Ti3RuCoCu (space group I4/mmm), ordering with I4/mmm symmetry, 100% of pairs unlike; MACE-MPA-0 (machine-learned potential); volume per atom 14.2 Å³ per atom
SrCu2O2 (space group I4_1/amd); DFT-PBEsol; volume per atom 14.3 Å³ per atom
BaB2PbO6 (space group R-3); vdW-DF2; volume per atom 15.1 Å³ per atom
GaBN2 (space group Pmma); r2SCAN+rVV10; volume per atom 11.6 Å³ per atom